Formula; System; Theory; Remark; Length of the new zinc–oxygen bond in the reaction product [Å]
4H-SiC(0001), with one OH on each top Si atom; reaction O-H* + ZnEt2 → O-ZnEt* + C2H6 (first ligand exchange), slab area 0.98 nm² per cell; r2SCAN+rVV10; on the hexagonally stacked one of this polytype's two terraces; 1.86